DFT-r2SCAN gives hexagonal Y3AlVS7 (P6_3, #173) an energy above hull (E_hull) of 0.0 meV/atom, a crystal binding energy relative to isolated atoms of 5.45 eV atom⁻¹ and a density of 3.82 g cm⁻³.

r²SCAN+rVV10 gives monoclinic NaVTe2 (C2/m, #12) a Fermi-level density of states of 0.25 per eV per atom.

r²SCAN+rVV10 predicts that triclinic C7H7ClN2 (P-1, #2) has a calculated smallest direct band-gap energy Eg,dir of 3.85 eV.

r²SCAN+rVV10 predicts that Ba3TiAs3 (Cmce) has a V/N of 32.8 Å3/atom.

DFT-r2SCAN gives trigonal ordered Ba0.5Ca0.5PdIn (P-3m1, #164) an electron occupation of the 5p subshell per indium atom of 2.4 and a centre of gravity of the occupied In 5p states with respect to the Fermi energy of -2.00 eV.

DFT-r2SCAN gives orthorhombic Au10Zn2Bi (Fmmm, #69) a formation energy from the elements of -0.03 eV atom⁻¹.

DFT-r2SCAN predicts that monoclinic Na3U2NpN6 (C2/m, #12) has a distance between the nearest uranium and nitrogen atoms of 2.24 Å, a distance between the nearest neptunium and nitrogen atoms of 2.27 Å and a distance between the nearest sodium and nitrogen atoms of 2.65 Å.

r²SCAN+rVV10 predicts that triclinic C30H18N6 (P-1, #2) has an energy offset between the first and second valence bands of 0.12 eV.